Calculated properties

According to DFT-HSE06, Li2Cu3Se4O14 in C2/c has a max. abs. magnetic moment per Cu atom (within atomic spheres) of 0.76 Bohr magnetons.

At the DFT-r2SCAN level, Ni4GeSi3 in P21/m shows a single-crystal elastic constant C11 of 277 GPa, a single-crystal elastic constant C12 of 168 GPa, a single-crystal elastic constant C13 of 101 GPa, a single-crystal elastic constant C22 of 225 GPa, a single-crystal elastic constant C23 of 141 GPa and a single-crystal elastic constant C33 of 236 GPa.

According to DFT-r2SCAN, Ce3PdPt2TlPb2 in Amm2 has a formation energy per atom of -0.9 eV/atom.

According to r2SCAN+U, BiMnB2O6 in P-1 has a valence-band hole effective mass at an angle of 19° to the reciprocal axis a* of 0.82 m_0, an effective mass of holes at 10° to the b-axis of 2.5 m_0 and a hole mass along an axis tilted 8° from [10−1] of 4.0 m_0.

At the DFT-r2SCAN level, NbSc5 in Cmmm shows a local magnetic moment on Nb of -0.18 Bohr magnetons.

According to r2SCAN+U, Co3La4O10 in Fmm2 has a bulk modulus B0 of 174 GPa.

According to DFT-HSE06, Cs4PCl in R-3m has a calculated band gap of 0.5 eV.

At the DFT-r2SCAN level, Nb5Se4 in I4/m shows an unscreened free-carrier plasma energy ħω_p of 3.10 eV, a lowest of the three principal unscreened plasma energies of 2.77 eV, a first (lowest) plasmon energy of 21.89 eV, a solar absorptance at zero transmittance of 44 %, a T_lum (film thickness 10 nm) of 26 % and a spectral width of the hyperbolic regime of 0.00 eV.

At the DFT-r2SCAN level, Ir3Hf2Ca in P4/mmm shows a total DOS at the Fermi energy calculated with SOC of 0.43 per eV per atom and a binding energy per atom relative to free atoms (SOC included) of 6.41 eV/atom.

According to DFT-r2SCAN, half-Heusler SnPtMg has a formation energy per atom of -0.7 eV/atom.

According to DFT-r2SCAN, PtPd3LaB in P6/mmm has a Pt 5d electron count per atom (filled states) of 9.1, a mean energy of the filled platinum 5d states measured from the Fermi level of -2.55 eV, a B 2p electron count per atom (filled states) of 2.4 and a mean energy of the filled boron 2p states measured from the Fermi level of -4.57 eV.

According to DFT-r2SCAN, Zn2IrLa in R3m has a L* (CIELAB colour) of 81, a CIELAB red-green coordinate a* of 1, a color parameter b* of 6 and a C*ab of 6.

According to DFT-r2SCAN, Ag2PaF8 in Fmm2 has a spin contribution to the total magnetic moment with SOC of 0.98 μB per formula unit.

At the DFT-r2SCAN level, IrV5 in Cmmm shows a plasma energy of 5.20 eV, a r.m.s. Fermi speed of 4.54 ×10⁵ m/s, an electrical resistivity times electron MFP of 8.82 ×10⁻¹⁶ Ω m², a plasma frequency along the direction where it is lowest of 4.79 eV, a largest principal value of ωp of 5.59 eV and a best-axis ρλ of 7.53 ×10⁻¹⁶ Ω m².

According to r2SCAN+rVV10, C25H30Cl2FeN6O8 in P1 has a me* at 11° from b of 1.8 m_0 and an electron effective mass along a direction 7° from [100] of 11 m_0.

According to DFT-r2SCAN, AuCu2Pt3 in P-3m1 has a formation energy per atom of -0.1 eV/atom.